Calculated properties

Crystal	Symmetry	System	Functional	Remark	Result
Ti6ON(11-22) slab	P-31c	-	r²SCAN	on (11−22), with the saddle 0.28 eV below the gas	activation barrier Ea for dissociative adsorption of H2(g) calculated with the r2SCAN functional 0 eV
Y6Fe2In intermetallic	Immm	(100) surface	the study of a molecule's splitting in DFT (r²SCAN, on a path from the gas that only a learned potential relaxed)	on (100)	activation barrier Ea for dissociative adsorption of H2(g) calculated with the r2SCAN functional 0 eV
Bi3Ir3O11	Pn-3	(100) surface	r²SCAN	on (100), with the saddle 0.48 eV below the gas	activation barrier Ea for dissociative adsorption of H2(g) calculated with the r2SCAN functional 0 eV
antiperovskite Ti3InN(100) slab	-	-	r²SCAN	on the Ti2N side of (100), with the saddle 0.11 eV below the gas	activation barrier Ea for dissociative adsorption of H2(g) calculated with the r2SCAN functional 0 eV
BiCu3S4 (bismuth copper sulfide)	Pmn21	(010) surface	r²SCAN	on (010), next to Cu and S	activation barrier Ea for dissociative adsorption of H2(g) calculated with the r2SCAN functional 0.817 eV; ETS for H2 dissociation in r2SCAN 0.82 eV
CdGe2Te3(103) slab	Immm	-	r²SCAN	on (103), next to Ge and Te	activation barrier Ea for dissociative adsorption of H2(g) calculated with the r2SCAN functional 1.222 eV; ETS for H2 dissociation in r2SCAN 1.22 eV
ScTi2N2 (scandium titanium nitride)	Immm	(103) surface	the study of a molecule's splitting in DFT (r²SCAN, on a path from the gas that only a learned potential relaxed)	on (103)	activation barrier Ea for dissociative adsorption of H2(g) calculated with the r2SCAN functional 0 eV
Y3Rh	Pnma	(010) surface	r²SCAN	on (010), with the saddle 0.08 eV below the gas	activation barrier Ea for dissociative adsorption of H2(g) calculated with the r2SCAN functional 0 eV
Mg3In	R-3m	(0001) surface	r²SCAN	on (0001), next to In and Mg	activation barrier Ea for dissociative adsorption of H2(g) calculated with the r2SCAN functional 0.961 eV; r2SCAN energy of H2 fragments coadsorbed on neighboring sites 0.14 eV; ETS for H2 dissociation in r2SCAN 0.96 eV
Bi2MgO4 (bismuth magnesium oxide)	C2/m	(001) surface	r²SCAN	on (001), nearest to O	activation barrier Ea for dissociative adsorption of H2(g) calculated with the r2SCAN functional 1.086 eV; ETS for H2 dissociation in r2SCAN 1.09 eV
NaAuGe	Imm2	(011) surface	r²SCAN	on the NaAu side of (011), next to Au	activation barrier Ea for dissociative adsorption of H2(g) calculated with the r2SCAN functional 0.844 eV; ETS for H2 dissociation in r2SCAN 0.84 eV
Mn11Sn8 intermetallic	Pnma	(100) surface	r²SCAN	on the Mn side of (100), nearest to Mn	activation barrier Ea for dissociative adsorption of H2(g) calculated with the r2SCAN functional 0.058 eV; ETS for H2 dissociation in r2SCAN 0.06 eV